GaAl5P2As4 in Cm, (010) surface, 12.0 Å film by HSE06@PBE => electron affinity 4.00 eV
ordered SnS0.5Se0.5 in Pmc21, nanosheet, 4 ML by DFT (LDA) (remark: doubtful) => electron affinity 4.15 eV
CaHBr in P4/nmm, sheet, 3 layers by PBE+D3 => electron affinity 2.75 eV
NaLaO2 in R-3m, (11-20) surface, 7.3 Å film by DFT-PBEsol => electron affinity 1.25 eV
α-V2O5 in Pmmn, sheet, 2 layers by PBE+D3(BJ) => electron affinity 6.85 eV [measured: V2O5 (Pmmn): electron affinity 6.46 eV]
Li4SrCTe in R3m, (11-20) face, 8.5 Å thick layer by DFT-HSE06 (remark: doubtful: the cells may differ in a second way, such as a distortion that only some of them made, so their differences needn't come from the stated change) => electron affinity 2.49 eV
MoWS3Se, nanosheet by DFT-PBEsol (remark: doubtful) => electron affinity 4.06 eV
ordered K2Se0.5Te0.5 in R-3m, (11-20) face, 5.6 Å thick layer by PBEsol+D3(BJ) => electron affinity 1.70 eV